Computed values

When F on O's site in amorphous Ga-Zn oxide (Ga:Zn = 1:1) (charge +1, as a fluoride ion, with F bonded to Ga at 1.85 Å, Zn at 2.20 Å) is calculated with r²SCAN (remark: a learned potential made the glass), the highest harmonic wavenumber of the defect's atoms, with the host held is 453 cm-1 and the Bader charge of that F is -0.79 e.